DFT results

We ran r²SCAN+U on Na₂MgMoO₄ (Pmn2₁) and found that its formation energy is -2.16 eV/atom.

We ran r²SCAN+U on nickel manganite (NiMn₂O₄) (P4₁22) and found that its gain of a spin spiral over the lowest collinear order is 0.0 meV per magnetic atom, its twist of the spin spiral is 0 ° per nm, its angle from collinear of the spiral's nearest spins that turn is 0.00 ° and its share of a twist's cost that competing couplings take away is 15 %.

When Ag₄Cr₅V₃Se₁₆ (P2/m) is calculated with r²SCAN+rVV10, the calculated band gap is 0.00 eV.

When BiNbSbSe₆ (P1) is calculated with r²SCAN+rVV10, the formation energy is -0.51 eV/atom.

We ran DFT-HSE06 on Sr₃Sc₂Si₃O₁₂ (Ia3̄d) and found that its calculated least direct gap is 5.51 eV.

When Y₂MnNi (I4₁md) is calculated with DFT-r2SCAN, the formation energy is -0.16 eV/atom.

When BiAl₂O₅ (P4/mmm) is calculated with r²SCAN+rVV10, the magnetic moment is 0.00 μB/atom.

When Co₃SnSi (P4/nmm) is calculated with DFT-r2SCAN, the volume is 14.3 Å³/atom.